First-principles data

PET-MAD-S 1.6 (machine-learned potential) gives NbVRu$_{4}$Zn$_{2}$ (P4/mmm, no. 123) (1 + 1 superlattice) an elastic constant C44 of 63.99 GPa, a Poisson's ratio (Hill average) of 0.316, a longitudinal speed of sound in a polycrystal of 5.534 km/s, a transverse speed of sound in a polycrystal of 2.872 km/s and an elastic Debye temperature of 397.3 K.